DFT results

| Compound | Space group | Method | Calculated band gap [eV] | experimental value |
|---|---|---|---|---|
| Li3AlN2 | I-42d | r2SCAN+rVV10 | 3.4 | Li3AlN2 (Ia-3): band gap 4.4 eV (direct) |